{"compound": "GeSi5C6", "space_group": "P31m", "method": "DFT (PBEsol)", "calculated smallest direct gap [eV]": 2.197}
{"compound": "RbBrF2", "space_group": "R-3m", "system": "-1.5% biaxial strain in the (0001) plane", "method": "HISS", "calculated smallest direct gap [eV]": 5.516}
{"compound": "GaAl4N5", "space_group": "I4/m", "system": "at 4 GPa", "method": "DD-r2SCANH", "calculated smallest direct gap [eV]": 6.072}
{"compound": "RbBaAs", "space_group": "P4/nmm", "system": "on the lattice of RbBaSb", "method": "DD-r2SCANH", "calculated smallest direct gap [eV]": 1.459}